DFT results

* beta-yttrium borohydride, Y self-interstitial (Y_i), chemical potential limit: equilibrium with host decomposition phases: r²SCAN with HSE06 band edges defect formation energy at mid-gap 1.63 eV